Simulation summary

We ran vdW-DF-cx on Zn2SSe [Pmn21] ((010) plane strained biaxially by +1.6%) and found that its average volume per atom is 22.0 Å³/atom.
We ran HSEsol on half-Heusler ZrPtGe [F-43m] (with the lattice vectors of TiPtGe) and found that its calculated energy band gap is 1.78 eV.
We ran PBE0@PBE on LiBiO3 [R-3] and found that its calculated energy band gap is 3.14 eV. When LiBiO3 (Pccn) is measured, the optical gap is 1.63 eV (diffuse reflectance).
We ran SevenNet-l3i5 (machine-learned potential) on LiNi2Tl [P63/mmc] and found that its c44 is 26.21 GPa, its Hill-averaged Poisson ratio is 0.339, its longitudinal wave velocity of the polycrystalline aggregate is 3.556 km s⁻¹, its vt (polycrystal) is 1.755 km s⁻¹ and its Debye temperature from elastic constants is 237.5 K.
When Y4Sb2Te3 [P-43m] is calculated with DFT (PBE), the heat of formation is -0.78 eV atom⁻¹.
We ran DFT (PBE) on FeCoMn2 [Fm-3m] and found that its total magnetic moment per atom is 1.76 Bohr magnetons per atom.
When V2WCN2 [Amm2] (+4.5% biaxial strain in the (001) plane) is calculated with DFT (PBEsol), the total energy per atom referenced to zero strain is 89.72 meV/atom and the mean biaxial stress (tension positive) is 32.52 GPa.
We ran DFT-LDA on FeCoC2O6 [R-3] ((0001) plane strained biaxially by -0.8%) and found that its total magnetic moment per atom is 0.70 Bohr magnetons per atom.
When cubic PbTiO3 [Pm-3m] (at 7.5 GPa) is calculated with AM05, the calculated minimum direct energy gap is 1.620 eV.
We ran DFT-LDA on In3Sc2AlN6 [P31m] and found that its ρ_calc is 5.510 g/cm3, its average nearest-neighbor distance ⟨dNN⟩ is 2.001 Å, its lattice constant a is 5.943 Å, its unit-cell parameter c is 5.373 Å and its mean bond length between the Sc site and its 4 nearest neighbours is 2.099 Å.
When In2NP [P3m1] is calculated with PET-OMAD-S (machine-learned potential), the average volume per atom is 20.2 Å³/atom.
We ran PET-OMAD-S (machine-learned potential) on Pd2GeSi [P21] ((001) plane strained biaxially by -0.8%) (remark: doubtful: it relaxed to a cell whose proportions differ from the given one's by over 8%) and found that its total energy per atom referenced to zero strain is 0.943 meV/atom and its mean biaxial stress (tension positive) is -1.146 GPa.